First-principles data

Calculations on MnAlSb2O6 (#2) with r2SCAN+rVV10 yield a theoretical band gap of 1.05 eV.

Calculations on PbBiTe2Br (#62) with hybrid DFT (HSE06) yield a theoretical band gap of 1.15 eV.

Calculations on Fr2Fe2U3O13 (#166) with r2SCAN+U yield a theoretical band gap of 2.30 eV.

With hybrid DFT (HSE06), we obtain for Li3Be2O2F3 (#164) a theoretical band gap of 9.47 eV.

With DFT (r2SCAN), we obtain for LiMn3S4 (#121) a theoretical band gap of 0.00 eV.

With DFT (PBE), we obtain for LaRh (#225) a theoretical band gap of 0.00 eV.

Calculations on Mg2NiH4 (#111) with hybrid DFT (HSE06) yield a theoretical band gap of 0.00 eV. In the lab, Mg2NiH4 (low-temperature monoclinic, C2/c) shows a band gap of 1.68 eV (powder, resistivity and reflection).

Calculations on NaCl-type HoS with r2SCAN+rVV10 (remark: 4f levels left out) yield a theoretical band gap of 0.00 eV.

Calculations on Mg3PoSe2 (#44) with r2SCAN+rVV10 yield a theoretical band gap of 1.84 eV.

Calculations on PbAl2GeO6 (#148) with hybrid DFT (HSE06) yield a theoretical band gap of 4.22 eV.

With hybrid DFT (HSE06), we obtain for CaAl2ThO6 (#51) a theoretical band gap of 6.06 eV.

Calculations on BaCuSeF (#67) with hybrid DFT (HSE06) yield a theoretical band gap of 2.87 eV. In experiments on BaCuSeF (P4/nmm), the band gap is 3.0 eV (298 K, bulk sample, undoped).